1. clean platinum (111) surface, reaction HfCp(NMe2)3 → Hf(C5H5)(NMe2)2* + NMe2* (HfCp(NMe2)3 = (cyclopentadienyl)tris(dimethylamido)hafnium), 1.07 nm² cell: r2SCAN+rVV10 (remark: crowded by its periodic images; other bonds change too; the saddle covers only part of the step; the saddle may be that of another motion) d$_{TS}$(Hf–N) of the bond cleaved in the reaction 4.36 Å, lower bound on the saddle-point imaginary frequency 145 1/cm
2. Mo(110) surface covered by half a monolayer of oxygen on triply coordinated sites in a (2×1) pattern, reaction Hf(NEtMe)4 → Hf(NEtMe)3* + NEtMe* (Hf(NEtMe)4 = tetrakis(ethylmethylamido)hafnium), 1.12 nm² cell: r2SCAN+rVV10 (remark: crowded by its periodic images) d$_{TS}$(Hf–N) of the bond cleaved in the reaction 2.49 Å, lower bound on the saddle-point imaginary frequency 45 1/cm